Calculations on the (110) surface of PdAgZn2 (P4/mmm) (8.0 Å film) with vdW-DF2 yield an electron work function of 4.30 eV.
With DFT (PBEsol), we obtain for neutral Ru on the Mg site in cubic MgRuIrSn intermetallic (F-43m) (32 atoms per supercell) (remark: doubtful: the average over energy may be far from the value at the Fermi level itself, and can even change the other way) a DOS within ~0.4 eV of E_F of 0.506 states/eV per atom.